{"compound": "ReIr4", "space_group": "I4/m", "method": "r²SCAN", "formation enthalpy [eV per atom]": -0.1}
{"compound": "Tb2ScNi2", "space_group": "R-3", "method": "r²SCAN", "remark": "4f moments left out", "magnetic moment per atom [Bohr magnetons per atom]": 0.0}
{"compound": "NiTi11O24", "space_group": "Pmmm", "method": "r2SCAN+U", "mass density [g cm⁻³]": 4.34, "energy relative to competing phases [meV per atom]": 44}
{"compound": "RbLa7Al4Si4As2Te2", "space_group": "R-3m", "method": "r2SCAN+rVV10", "computed electronic band gap [eV]": 0.0}
{"compound": "TiGeF6", "space_group": "P1", "method": "r²SCAN", "formation enthalpy [eV per atom]": -3.1}
{"compound": "Zr2MoBCN", "space_group": "Cmcm", "method": "r²SCAN", "magnetic moment per atom [Bohr magnetons per atom]": 0.0}
{"compound": "Na2Li7Mg3Au6In3Sn3", "space_group": "P3m1", "method": "r2SCAN+rVV10", "shear elastic modulus [GPa]": 31, "elastic modulus [GPa]": 81}
{"compound": "2H-TaS2", "space_group": "P63/mmc", "method": "r2SCAN+D4", "shear elastic modulus [GPa]": 30, "elastic modulus [GPa]": 75}
{"compound": "BaAc9ON8H", "space_group": "P4/m", "method": "r²SCAN", "average volume per atom [Å3/atom]": 21}
{"compound": "zinc-blende GaAs", "space_group": "F-43m", "system": "neutral Ga vacancy", "method": "r2SCAN with the RPA's correction", "RPA-corrected gallium vacancy formation energy [eV]": 3.83}
{"compound": "Pb3O2(OH)2", "space_group": "R3c", "method": "r²SCAN", "magnitude of the exchange splitting of the conduction band edge [eV]": 0.00, "energy of the next band above the CBM at the same k-point, relative to the CBM [eV]": 0.97, "closest approach in energy of the top valence band to the next lower band around the VBM [eV]": 0.00, "hole effective mass in the lightest direction [m_0]": 2.82, "hole effective mass in the heaviest direction [m_0]": 9.14, "magnitude of the exchange splitting of the valence band edge [eV]": 0.00}
{"compound": "ordered ZnBe2Se0.5S2.5", "space_group": "Cm", "method": "derived from a search for surface states (r2SCAN+rVV10)", "remark": "may differ on a face or cut of like energy", "fraction of the bulk semilocal band gap retained at the surface [%]": 99}
{"compound": "Y2CuSi", "space_group": "R3m", "method": "r2SCAN+rVV10", "maximum atomic magnetic moment μ_max [μB]": 0.11, "saturation magnetic polarisation J_s [T]": 0.01, "absolute value of the spin polarization at E_F [%]": 4, "magnetic energy difference ΔE = E_other − E_FM (lowest-energy other order) [meV per magnetic atom]": 29}
{"compound": "MgAl2TeSeS2", "space_group": "R3m", "method": "r2SCAN+rVV10", "mass density [g cm⁻³]": 3.42, "energy relative to competing phases [meV per atom]": 21, "cohesive energy per atom [eV per atom]": 4.10}
{"compound": "CaMgSeS", "space_group": "R3m", "method": "r2SCAN+rVV10", "average volume per atom [Å3/atom]": 21}
{"compound": "CsCa2W2ReO12", "space_group": "C2/c", "method": "r²SCAN", "shear elastic modulus [GPa]": 18, "elastic modulus [GPa]": 48}